Formula	Symmetry	System	experimental value	Theory	Remark	Result
Hg$_{2}$PI	R3m, No. 160	-	-	SevenNet-l3i5 (machine-learned potential)	doubtful: it relaxed to a cell whose proportions differ from the given one's by over 8%	lowest zone-centre optic mode frequency (negative when imaginary) 28.23 1/cm
Li$_{5}$NCl$_{2}$	R$\bar{3}$m, No. 166	-0.75% strain applied along the [1$\bar{1}$00] axis	-	GGA-PBEsol	-	lowest zone-centre optic mode frequency (negative when imaginary) 103.8 1/cm; average ε$_{∞}$ 3.732; static refractive index n(0) averaged over directions 1.932
MnFePd$_{2}$	P4/mmm, No. 123	-	-	GGA-PBE	not the ground state	lowest zone-centre optic mode frequency (negative when imaginary) 114.2 1/cm
cooperite (platinum(II) sulfide)	-	biaxial ε$_{∥}$ = +1.5%, (100) plane	-	GFN1-xTB (tight binding)	-	lowest zone-centre optic mode frequency (negative when imaginary) 74.35 1/cm
SmY	P63/mmc	-	-	MACE-MPA-0 (machine-learned potential)	not the ground state	lowest zone-centre optic mode frequency (negative when imaginary) 48.62 1/cm
Cd$_{3}$Be$_{3}$S$_{5}$Se	Cm, No. 8	-	-	PET-OMat-S (machine-learned potential)	-	lowest zone-centre optic mode frequency (negative when imaginary) 39.74 1/cm
β-lithium phosphate	-	-	refractive index = 1.55 (lithiophosphate, at 589 nm, least principal value)	GGA-PBEsol	-	lowest zone-centre optic mode frequency (negative when imaginary) 156.7 1/cm; average ε$_{∞}$ 2.574; static refractive index n(0) averaged over directions 1.604
ordered GaTe$_{0.5}$Se$_{0.5}$	R3m, No. 160	at p = 1 GPa	-	PBE+D3(BJ)	-	lowest zone-centre optic mode frequency (negative when imaginary) 51.52 1/cm
Ga$_{6}$P$_{5}$As	P3m1, No. 156	under +6.75% shear between [0001] and [1$\bar{1}$00]	-	GGA-PBEsol	-	lowest zone-centre optic mode frequency (negative when imaginary) 43.57 1/cm
SnSi$_{5}$	Imm2, No. 44	biaxial ε$_{∥}$ = -1%, (001) plane	-	GGA-PBEsol	-	lowest zone-centre optic mode frequency (negative when imaginary) 80.97 1/cm
CdBrI	-	sheet, +0.8% biaxial strain in its plane	-	GGA-PBE	-	lowest zone-centre optic mode frequency (negative when imaginary) 54.37 1/cm
Ta$_{2}$W$_{3}$Nb	Cmm2, No. 35	-	-	MACE-MPA-0 (machine-learned potential)	-	lowest zone-centre optic mode frequency (negative when imaginary) 47.38 1/cm
rutile tin dioxide	-	-3% strain applied along the [001] axis	-	LDA	-	lowest zone-centre optic mode frequency (negative when imaginary) 79.20 1/cm
SrAg4AsSb	R3m	-	-	PET-OMAD-S (machine-learned potential)	-	lowest zone-centre optic mode frequency (negative when imaginary) 50.26 1/cm
Mo$_{2}$ZrN$_{3}$	P$\bar{6}$m2, No. 187	-	-	PET-MAD-S 1.6 (machine-learned potential)	-	lowest zone-centre optic mode frequency (negative when imaginary) 72.81 1/cm
tungsten disulfide (WS$_{2}$)	-	2D sheet, +2% in-plane uniaxial strain perpendicular to the shortest lattice vector, other dimensions fixed	-	GGA-PBEsol	-	lowest zone-centre optic mode frequency (negative when imaginary) 290.8 1/cm